At the DFT-r2SCAN level, polar orthorhombic (Pca21) Hf0.5Zr0.5O2 with N on 3.12% of the anion sites and compensating vacancies on 1.56% of the O sites ((001)-oriented film, ε = +2% (biaxial), one Hf16Zr16O61N2 special quasirandom structure, monodomain, x1 along the long cell axis, x3 along P referenced to fluorite) (remark: not checked against measurements) shows a d33,f along the film normal of -4.69 pm/V.
According to DFT-HSE06, AlN (wurtzite), Li content 16.7% and Ta content 16.7% of cation sites (stress-free, Al32Li8Ta8N48 SQS supercell, one configuration, monodomain) (remark: the same calculation in r2SCAN+rVV10 missed its lab check; functionals disagree widely) has an effective piezoelectric coefficient d33,f of a clamped film along c of 21.77 pm/V.
At the DFT-PBEsol level, Ca-substituted polar orthorhombic ZrO2 with Ca on 3.12% of cation sites and 1.56% of the O sites vacant to compensate it ((001)-oriented film, ε = +3% (biaxial), one Zr31CaO63 special quasirandom structure, monodomain, x1 along the long cell axis, x3 along P referenced to fluorite) (remark: not checked against measurements) shows a d33,f along the film normal of -8.38 pm/V.
At the r2SCAN+rVV10 level, polar orthorhombic (Pca21) Hf0.5Zr0.5O2 ((101) film at +2% biaxial strain, one quasi-random Hf16Zr16O64 cell, single domain, axis 1 the long one and 3 along the polarization as counted from fluorite) (remark: not checked against measurements) shows a d33,f along the film normal of -2.62 pm/V.
According to r2SCAN+rVV10, wurtzite AlN with Mg on 16.7% of the cation sites and Hf on 16.7% of the cation sites ((0001) film at +3% biaxial strain, one quasi-random Al32Mg8Hf8N48 cell, single domain) (remark: this method missed its lab check) has a d33,f along the film normal of 23.07 pm/V.
At the DFT-r2SCAN level, ZnO (wurtzite), Be content 25% of cation sites ((0001) film, equibiaxial strain +3%, one SQS realization (Zn36Be12O48), single polarization domain) (remark: the same calculation in r2SCAN+rVV10 missed its lab check) shows a d33,f along the film normal of 8.53 pm/V.
According to DFT-r2SCAN, AlN (wurtzite), Gd content 8.33% of cation sites ((0001) film, equibiaxial strain -2%, one SQS realization (Al44Gd4N48), single polarization domain) (remark: the same calculation in r2SCAN+rVV10 missed its lab check) has a d33,f along the film normal of 3.13 pm/V.
According to r2SCAN+rVV10, polar orthorhombic (Pca21) ZrO2 with Gd on 6.25% of the cation sites and compensating vacancies on 1.56% of the O sites ((111) film at +1% biaxial strain, one quasi-random Zr30Gd2O63 cell, single domain, axis 1 the long one and 3 along the polarization as counted from fluorite) (remark: not checked against measurements) has a d33,f along the film normal of 0.25 pm/V.
According to r2SCAN+rVV10, Er-substituted polar orthorhombic Hf0.5Zr0.5O2 with Er on 6.25% of cation sites and 1.56% of the O sites vacant to compensate it ((001)-oriented film, ε = +2% (biaxial), one Hf15Zr15Er2O63 special quasirandom structure, monodomain, x1 along the long cell axis, x3 along P referenced to fluorite) (remark: not checked against measurements) has a d33,f along the film normal of -5.73 pm/V.
At the DFT (LDA) level, AlN (wurtzite), Gd content 16.7% of cation sites ((0001) film, equibiaxial strain +1%, one SQS realization (Al40Gd8N48), single polarization domain) (remark: the same calculation in r2SCAN+rVV10 missed its lab check) shows a d33,f along the film normal of 7.30 pm/V.
According to DFT (LDA), AlN (wurtzite), Zn content 16.7% and Ti content 16.7% of cation sites ((0001) film, equibiaxial strain +3%, one SQS realization (Al32Zn8Ti8N48), single polarization domain) (remark: the same calculation in r2SCAN+rVV10 missed its lab check) has a d33,f along the film normal of 16.00 pm/V.
At the r2SCAN+rVV10 level, Ca-substituted polar orthorhombic HfO2 with Ca on 3.12% of cation sites and 1.56% of the O sites vacant to compensate it ((111)-oriented film, ε = +1% (biaxial), one Hf31CaO63 special quasirandom structure, monodomain, x1 along the long cell axis, x3 along P referenced to fluorite) (remark: not checked against measurements) shows a d33,f along the film normal of -1.33 pm/V.